DFT results

Compound	Symmetry	Case	Theory	Remark	Integrated spin magnetization in the atom's Voronoi volume [electrons]
diamond cubic Si	Fd-3m	Ge on Si's site next to a vacancy of Si, charge +1, spin 1/2, about Cs symmetry, nucleus: Si with 4 Si at 2.36 Å, 5.92 Å from the atom with the most spin	r2SCAN on HSE06 geometries	sensitive to the k-mesh	0.017